Computed values

- α-cristobalite SiO₂(101) slab bearing 4.9 single silanols (≡Si-OH) per square nanometer of surface, band of the O-H stretch of weakly hydrogen-bonded OH bonded to Si (3 modes per cell) at the reacting site before the step La-O-H* + HfCl4 → La-O-HfCl3* + HCl (earlier: LaCp3 binds at O-H and loses Cp as CpH, then H2O replaces the grafted group's Cp with OH, releasing CpH (twice)), lateral cell size 1.6 nm²: r2SCAN+rVV10 (remark: not checked against measurements; other bonds also changed, which the equation doesn't show) per-cell infrared absorption intensity for light polarized normal to the surface 36 km/mol
- Si(110)–H surface, band of the Ge-H stretch of GeH bonded to three Si (2 modes per cell) at the reacting site before the step H* + H* → H2(g) (at two top atoms that face each other across a trough (Ge-H and Ge-H)), lateral cell size 1.3 nm²: DFT (PBEsol) (remark: not checked against measurements; rough, from few k-points) in-plane IR intensity per cell (x + y) 270 km/mol